DFT results

compound, symmetry, case, method, remark, E_surf [J/m²]
Ba-Pd-Ga compound Ba3Pd2Ga2, "Immm, orthorhombic", "(100) facet, 8.7 Å slab", DFT-PBEsol, -, 0.67
Ga3 N1 P1 Sb1, "Imm2, orthorhombic", "(100) facet, 7.3 Å slab", PET-MAD-S 1.6 (machine-learned potential), -, 0.47
MgCd2STe2, P3m1, "(11-20) surface, 8.8 Å film", DFT-PBEsol, -, 0.27
Pb3 S4 Se1 Sn2, "I4mm, tetragonal", "(110) facet, 11.7 Å slab", DFT (LDA), doubtful: it includes the strain energy of another functional's geometry, 0.28
Ga5N2P3, Imm2, "(100) surface, 3.6 Å film", DFT-PBEsol, -, 0.64
Ca-La-Y-Ag compound CaLaYAg, "P4mm, tetragonal", "(110) facet, 7.7 Å slab", DFT-PBEsol, -, 0.82
barium calcium selenide BaCa3Se4, "P4/mmm, tetragonal", "(110) facet, 9.2 Å slab", DFT-HSE06, -, 0.30
Ag-Cu-In compound Ag2CuIn4, "C2/m, monoclinic", "(110) facet, 12.2 Å slab", r2SCAN+SOC, doubtful: it includes the strain energy of another functional's geometry, 0.80
BaGdO2, R-3m, "(11-20) surface, 3.5 Å film", SevenNet-l3i5 (machine-learned potential), -, 0.26
ScAu, Pm-3m, "(110) surface, 19.0 Å film", r2SCAN+SOC, doubtful: it includes the strain energy of another functional's geometry, 1.23
La-Ag compound La5Ag3, "P4/mmm, tetragonal", "(110) facet, 5.3 Å slab", DFT-PBEsol, -, 0.85
Mn-Fe-Ni compound MnFe4Ni5, "P4/m, tetragonal", "(110) facet, 7.8 Å slab", PET-OMat-S (machine-learned potential), -, 2.53
iridium phosphide IrP2, "P2_1/c, monoclinic", "(010) facet, 8.7 Å slab", DFT-r2SCAN, -, 1.88
Hf-Zn-Ga compound Hf4ZnGa, "P4/mcc, tetragonal", "(101) facet, 4.0 Å slab", DFT-PBEsol, -, 1.93
Zr-Zn-Ga compound Zr5Zn4Ga, "P4/mmm, tetragonal", "(110) facet, 6.5 Å slab", DFT-PBEsol, -, 1.73
Ga6Sn, P4/nbm, "(101) surface, 9.4 Å film", WC, doubtful: it includes the strain energy of another functional's geometry, 0.61
Ga-Bi compound Ga3Bi, "P6_3/mmc, hexagonal", "(0001) facet, 4.6 Å slab", DFT-r2SCAN, -, 0.46
Al3PAs2, C2, "(100) surface, 11.9 Å film", HISS, doubtful: it includes the strain energy of another functional's geometry, 0.97
TlSe-type InGaSe2, "I4/mcm, tetragonal", "(100) facet, 8.1 Å slab", r2SCAN+SOC, doubtful: it includes the strain energy of another functional's geometry, 0.13
Ag-In-Al compound Ag6InAl, "R-3, rhombohedral", "(11-20) facet, 3.8 Å slab", DFT (LDA), doubtful: it includes the strain energy of another functional's geometry, 1.21
cadmium mercury selenide Cd3Hg2Se5, "R3m, rhombohedral", "(11-20) facet, 6.5 Å slab", AM05, doubtful: it includes the strain energy of another functional's geometry, 0.33
Mg-Y-Al compound MgYAl, "P-62m, hexagonal", "(10-10) facet, 12.6 Å slab", DFT-HSE06, doubtful: it includes the strain energy of another functional's geometry, 1.45
MgNbOsGa, F-43m, "(110) surface, 19.9 Å film", DFT-PBEsol, -, 2.02
F1 Se2 Sr1 Y1, "P4/nmm, tetragonal", "(100) facet, 8.1 Å slab", PET-MAD-S 1.6+D3(BJ) (machine-learned potential), -, 0.84